β-SiC, Cl$_{\mathrm{C}}$, in the q = +3 charge state | r2SCAN | off-centre shift of chlorine relative to the lattice site: 0.00 Å
MgO, Cl$_{\mathrm{O}}$, in the q = +1 charge state | r2SCAN | off-centre shift of chlorine relative to the lattice site: 0.00 Å